Computed values

HISS+SOC predicts that the CaBiO2I (100) surface (#107) (slab thickness = 4.0 Å) has a calculated smallest direct gap of 3.373 eV.
DFT-HSE06 predicts that substitutional cobalt on the mercury site (CoHg) in stannite Cu2HgSnTe4 (1 out of 4) (remark: doubtful: it includes the strain energy of another functional's geometry) has a substitution energy E_sub of -0.28 eV.
DFT-r2SCAN predicts that a neutral copper vacancy (Vac_Cu) (2-fold site) in vesignieite (BaH2Cu3V2O10) (#12) (36-atom host supercell) (remark: not the ground state) has a total magnetic moment per cell of 7 μB and a maximum local spin moment of 0.885 μB.
r2SCAN+SOC gives the Pd2Cu (001) surface (#139) (slab thickness = 11.0 Å) (remark: doubtful) an electronic DOS in a window of about ±0.2 eV centered on the Fermi energy of 1.086 states/eV per atom.
DFT-HSE06 predicts that the neutral oxygen interstitial (O_i) in CaMgNiGe2 (#119) (25-atom host supercell) has an electronic DOS in a window of about ±0.4 eV centered on the Fermi energy of 0.289 states/eV per atom.
DFT-PBEsol gives a neutral tungsten vacancy (VW) in WAl3 (#25) (in the tungsten-rich limit, using a cell of 32 atoms) a formation energy of 1.34 eV.
DFT-HSE06 predicts that the Fe2Ni3Cu (110) surface (#123) (slab thickness = 3.5 Å) has an electronic DOS in a window of about ±0.2 eV centered on the Fermi energy of 0.241 states/eV per atom, a spin polarisation in the vicinity of the Fermi level of -0.84 % and a maximum local spin moment of 3.471 μB.
DFT-HSE06 predicts that substitutional aluminum on the platinum site (AlPt) (6-fold site) in SrPt4B (#191) (1 out of 24) has an electronic DOS in a window of about ±0.4 eV centered on the Fermi energy of 0.278 states/eV per atom.